First-principles data

With r2SCAN+rVV10, we obtain for the reaction PH3(g) → PH2* + H* (dissociative adsorption) at the two atoms of one dimer (bare Si and bare Si) on Si(001)-(2×1) with all other surface sites capped by Cl (2.36 nm² supercell) (remark: this method missed its lab check on barriers) an Ea (relative to the adsorbed state) of 0.68 eV, an energy of the transition state above the separated reactants of -0.80 eV and an energy barrier of the reverse step of 1.76 eV. With ωB97M-V//r2SCAN+rVV10, we obtain for the reaction HfCl4 → HfCl3* + Cl* (dissociative adsorption) on bare α-quartz SiO2(0001), closed by siloxane bridges (1.44 nm² supercell) (remark: r2SCAN+rVV10 missed its lab check on barriers; a lower path may exist; may be largely strain; the saddle may be that of another motion) an Ea (relative to the adsorbed state) of 3.98 eV, an energy of the transition state above the separated reactants of 3.53 eV, an energy barrier of the reverse step of 0.52 eV and an overall kinetic barrier (largest cumulative energy climb between any state and a later one) of 3.98 eV.